First-principles data

optPBE-vdW gives β-LiSn (I41/amd) a density of states within about 0.4 eV of the Fermi energy of 0.276 states/eV per atom.